{"compound": "AuIn2", "space_group": "Fm-3m, no. 225", "method": "WC", "density of states within about 0.2 eV of the Fermi level [states/eV per atom]": 0.350, "mean Fermi velocity [10⁵ m/s]": 11.60}
{"compound": "InSbTe3", "space_group": "R3m, no. 160", "system": "sheet, 3 layers", "method": "vdW-DF2", "remark": "doubtful", "density of states within about 0.2 eV of the Fermi level [states/eV per atom]": 0.145}
{"compound": "WTiIr2O8", "space_group": "Immm", "system": "(001) surface, 9.8 Å film", "method": "r2SCAN", "density of states within about 0.2 eV of the Fermi level [states/eV per atom]": 0.272}
{"compound": "cobalt metal", "system": "(0001) film, about 12 Å thick, with Pd for the outermost Co", "method": "PW91", "density of states within about 0.2 eV of the Fermi level [states/eV per atom]": 0.905, "spin polarisation near the Fermi level [%]": -57.54, "largest spin moment on one atom [μB]": 1.710}
{"compound": "Fe2Mn", "space_group": "P-3m1, no. 164", "system": "(0001) facet, 11.9 Å film", "method": "PBEsol", "remark": "not the ground state; doubtful", "density of states within about 0.2 eV of the Fermi level [states/eV per atom]": 1.278, "spin polarisation near the Fermi level [%]": -3.35, "largest spin moment on one atom [μB]": 0.846}
{"compound": "Zr2Au", "space_group": "I4/mmm", "system": "(100) surface, 8.3 Å film", "method": "r2SCAN", "density of states within about 0.2 eV of the Fermi level [states/eV per atom]": 0.947}
{"compound": "KNiS2", "space_group": "C2/c, no. 15", "system": "(001) facet, 5.1 Å film", "method": "AM05", "density of states within about 0.2 eV of the Fermi level [states/eV per atom]": 1.384}
{"compound": "Pd2LiBi", "space_group": "Fm-3m, no. 225", "system": "(110) facet, 4.6 Å film", "method": "PBE", "density of states within about 0.2 eV of the Fermi level [states/eV per atom]": 0.407}
{"compound": "CsMnP", "space_group": "P4/nmm", "system": "(100) surface, 9.5 Å film", "method": "PBEsol", "density of states within about 0.2 eV of the Fermi level [states/eV per atom]": 0.656, "spin polarisation near the Fermi level [%]": -17.54, "largest spin moment on one atom [μB]": 2.527}
{"compound": "SnCuO2", "space_group": "P4mm, no. 99", "system": "sheet, 2 layers", "method": "optB86b-vdW+U", "remark": "doubtful: the k-mesh, or the interpolation on it, may be too coarse", "density of states within about 0.2 eV of the Fermi level [states/eV per atom]": 0.383}
{"compound": "TaWSi4", "space_group": "Cmmm, no. 65", "system": "(010) facet, 15.9 Å film", "method": "PBEsol", "density of states within about 0.2 eV of the Fermi level [states/eV per atom]": 0.362}
{"compound": "W4Re", "space_group": "R-3m", "method": "PBE", "density of states within about 0.2 eV of the Fermi level [states/eV per atom]": 0.653}
{"compound": "nickel monosilicide", "space_group": "Pmmn, no. 59", "method": "PBEsol", "density of states within about 0.2 eV of the Fermi level [states/eV per atom]": 0.279, "mean Fermi velocity [10⁵ m/s]": 5.866}
{"compound": "FeB-type YNi", "space_group": "Pnma, no. 62", "system": "(010) facet, 8.1 Å film", "method": "PBEsol", "density of states within about 0.2 eV of the Fermi level [states/eV per atom]": 0.755}
{"compound": "2H-tantalum(IV) sulfide", "system": "sheet, 2 layers", "method": "LDA", "density of states within about 0.2 eV of the Fermi level [states/eV per atom]": 0.748}
{"compound": "ordered Hf0.5Ti0.5Si", "space_group": "P2_1/m, no. 11", "system": "(010) facet, 7.4 Å film", "method": "optB86b-vdW", "density of states within about 0.2 eV of the Fermi level [states/eV per atom]": 0.615}